First-principles data

We ran r2SCAN on an In atom (bonded to 6 O; 3.86 Å from the defect) at an O vacancy (charge 0; the missing O was bonded to 1 In, 1 Ga and 2 Zn; nearest metals Ga at 1.5 Å, Zn at 1.8 Å, In at 2.3 Å, Zn at 2.6 Å and Ga at 3.4 Å) in amorphous InGaZnO₄ generated with a cooling rate of 270 K/ps (remark: such values missed their lab check, which had only other elements; a learned potential made the glass; the structure isn't a minimum in HSE06; includes a lasting rearrangement of the glass) and found that its C_Q(¹¹⁵In) is 140 MHz and its asymmetry parameter of the nuclear quadrupole interaction is 0.48.
When the band of the bend of OH bonded to Si (mixed with the antisymmetric Si-O stretch of OH bonded to Si; the 3rd highest in wavenumber of 4 such; one mode per cell) at the reacting site before the step O-H* + HfCl4 → O-HfCl3* + HCl on amorphous SiO2 with 4.1 OH per nm² (1.5 nm² cell) is calculated with PBEsol (remark: not checked against measurements; one small patch, and a learned potential made the glass; rough, from few k-points), the IR intensity per cell summed over both in-plane directions is 120 km/mol.
When Al on Hf's site in monoclinic HfO2 in P21/c (charge +1, spin 1, about C1 symmetry, nucleus: Al with 6 O at 1.84 to 2.10 Å, part of the defect, 2.1 Å from the atom with the most spin) is calculated with PBEsol on HSE06 geometries (remark: a lower, rearranged state exists; the isotropic part lacks core polarization), the isotropic ²⁷Al HFCC is -6.95 MHz and the ²⁷Al anisotropic hyperfine constant b (A∥ = a + 2b) is 0.23 MHz.
When CH₃CH₂CH₂CH(ads) → CH₃CH₂CH₂C(ads) + H(ads) on the Ir(111) surface is calculated with harmonic transition-state theory on optB88-vdW//rev-vdW-DF2 (remark: the same calculation in rev-vdW-DF2 missed its lab check on barriers; the saddle is mainly another motion than the bond's breaking), the log10 k_fwd (s⁻¹) at 200 °C is 11.4, the log10 k_fwd (s⁻¹) at 300 °C is 11.6, the log10 k_fwd (s⁻¹) at 400 °C is 11.8 and the log₁₀(k_−1/s⁻¹), reverse step, per site with θ = 1 for each reacting adsorbate, T = 300 °C is 3.4.
We ran r2SCAN+rVV10 on rescaled rev-vdW-DF2 geometries on Al in place of one Ru atom 0.8 Å below the stepped Ru(10-15) surface (remark: the same calculation in rev-vdW-DF2 missed its lab check on pure metals) and found that its substitution energy E_sub (Al on the Ru site, elemental solid reference states) is -1.72 eV and its ΔE_seg (this site minus the equivalent site at 3.9 Å depth) is -0.91 eV.
When gaseous InF3(thf) (thf: tetrahydrofuran) is calculated with PBE0-D3(BJ), the μ is 6.74 D, the HOMO energy level is -9.19 eV, the calculated ε_LUMO − ε_HOMO is 7.42 eV, the zero point energy is 327.1 kJ/mol, the standard molar entropy at 298 K is 457 J/(mol K) and the wavenumber of the strongest IR-active mode in the harmonic approximation is 606 cm^-1.
We ran r2SCAN + T-matrix and Boltzmann transport on substitutional yttrium in diamond cubic silicon in Fd-3m (charge -1, Y relaxed off the site, no free-carrier scattering) (remark: this method missed its lab check on dopants that give free carriers; rough, as it's largely extrapolated to long waves; rough, as an atom is too loosely held to be harmonic) and found that its κ_L at 300 K with 1 × 10²¹ defects/cm³ is 9.52 W/mK.
When the mean line of the regular Ge atoms inside the amorphous GeO2 in a stack of GeO2 on Ge(111) is calculated with r2SCAN ΔSCF on HSE06 geometries (remark: one small model of the interface; includes this model's interface dipole), the Ge 2p BE shift (reference: mean Ge⁰ peak position inside the Ge layer) is 2.21 eV.